crystal & symmetry & method & remark & result & expt. \\
\hline
monoclinic Cr₁₆GaCd₆GeAsS₃₁ & Cm & r2SCAN & - & ΔHf -0.95 eV/atom & - \\
trigonal Ru₃Sr₅ & P321 & r2SCAN & the magnetic order is undecided & largest local moment 0.06 μ_B; magnetisation μ0M 0.01 T; absolute value of the spin polarization at EF 7 % & - \\
triclinic Ag₂Mn₃P₄O₁₄ & P1̄ & r2SCAN+U & - & magnetic moment per atom 0.00 μB/atom & - \\
tetragonal FeAgRb₂Cl₆ & I4/m & r2SCAN+U+rVV10 & - & calculated density 3.56 g cm⁻³; E_compound − E_competing phases -21 meV atom⁻¹ & - \\
monoclinic AgCoAs & P2₁/c & r2SCAN+rVV10 & - & ΔHf -0.10 eV/atom & - \\
triclinic V₉Si₈O₂₃F₄ & P1̄ & HSE06 & - & theoretical E_gap 3.53 eV & - \\
orthorhombic ScYTe₃ & Pnma & r2SCAN+rVV10 & - & magnetic moment per atom 0.00 μB/atom & - \\
monoclinic Ti₈C₄N₃ & C2/m & r2SCAN & - & calculated density 5.01 g cm⁻³; E_compound − E_competing phases 30 meV atom⁻¹; E_coh 6.87 eV/atom; DOS(EF) 0.29 per eV per atom & - \\
NaY2RuO6 & P21/c & r2SCAN & - & calculated density 5.45 g cm⁻³; E_compound − E_competing phases 12 meV atom⁻¹; E_coh 5.92 eV/atom & - \\
CaB2O4 & P21 & r2SCAN & - & calculated density 3.32 g cm⁻³; E_compound − E_competing phases 43 meV atom⁻¹; E_coh 6.58 eV/atom & CaB2O4 (II, Pccn): density = 2.885 g/cm³ (high-pressure form) \\
λ-tantalum pentoxide & - & r2SCAN+rVV10 & - & magnetic moment per atom 0.00 μB/atom & - \\
Zn4CO & Pm & r2SCAN & - & average volume per atom 13.0 Å³ per atom & - \\